Computed values

When the (001) surface of Ru2GeSi in P21 (4.8 Å film) is calculated with PET-OMat-S (machine-learned potential), the E_surf is 1.9 J m-2. We ran DFT (PBE) on a (100) slab of vanadium dioxide(R) (thickness t = 9.2 Å) and found that its E_surf is 0.4 J m-2. When a (11-20) slab of Cd2SSe in No. 156 (thickness t = 4.2 Å) is calculated with MS2 (remark: doubtful: it includes the strain energy of another functional's geometry), the E_surf is 0.3 J m-2. When a (10-10) slab of Ta2VC3 in No. 164 (thickness t = 5.4 Å) is calculated with DFT (PBE), the E_surf is 3.2 J m-2.